DFT results

| compound | symmetry | functional | result |
|---|---|---|---|
| As2Fe4Zr | P42/mnm | r2SCAN meta-GGA | ρ_calc 7.81 g/cm3; energy above the convex hull of competing phases 71 meV/atom; energy of cohesion 4.65 eV atom⁻¹; N(E_F) 0.57 per eV per atom |
| SrFe2Se4 | I4/m | r2SCAN meta-GGA | ρ_calc 4.77 g/cm3; energy of cohesion 3.96 eV atom⁻¹ |
| AgBiNa2 | Cmme | r2SCAN+rVV10 | ρ_calc 5.45 g/cm3; energy of cohesion 2.27 eV atom⁻¹ |
| Sm2MnVO6 | P21/c | r2SCAN+U | ρ_calc 7.01 g/cm3; energy above the convex hull of competing phases 1 meV/atom |
| Rb2PdBrF3 | Amm2 | r2SCAN meta-GGA | ρ_calc 4.35 g/cm3; energy above the convex hull of competing phases -6 meV/atom; energy of cohesion 3.49 eV atom⁻¹ |
| Rb2YbZnF6 | Fm-3m | r2SCAN meta-GGA | ρ_calc 5.40 g/cm3; energy above the convex hull of competing phases 63 meV/atom; energy of cohesion 4.23 eV atom⁻¹ |
| BiSbSr | P21/m | r2SCAN meta-GGA | ρ_calc 6.92 g/cm3; energy of cohesion 2.97 eV atom⁻¹; N(E_F) 0.14 per eV per atom |
| Cs2F6Fe | I4/mmm | DFT (PBE) | ρ_calc 3.74 g/cm3; energy above the convex hull of competing phases 15 meV/atom; energy of cohesion 3.94 eV atom⁻¹ |
| Ni3Ta4Ti2 | I4/mcm | r2SCAN meta-GGA | ρ_calc 12.11 g/cm3; energy above the convex hull of competing phases 13 meV/atom; energy of cohesion 6.38 eV atom⁻¹; N(E_F) 1.14 per eV per atom |
| CaCuGe2O6 | C2/c | r2SCAN meta-GGA | ρ_calc 4.79 g/cm3; energy above the convex hull of competing phases 47 meV/atom; energy of cohesion 5.01 eV atom⁻¹ |
| BaLiPdSi2 | P4/nmm | r2SCAN+rVV10 | ρ_calc 4.96 g/cm3; energy above the convex hull of competing phases 79 meV/atom; energy of cohesion 4.12 eV atom⁻¹; N(E_F) 0.29 per eV per atom |
| B3Ca2Rh6 | Pmm2 | r2SCAN meta-GGA | ρ_calc 8.05 g/cm3; energy of cohesion 5.63 eV atom⁻¹; N(E_F) 0.379 per eV per atom |